Computed values

κ-AlCo3C was studied in PET-MAD-S 1.6 (machine-learned potential), where its mean atomic volume equals 10.0 Å^3/atom.